PBEsol predicts that arsenic incorporated on the sulfur sublattice (As_S) in a sheet of TaSSe (1/12 substitution) (remark: doubtful) has an E_vac − E_F of 5.65 eV.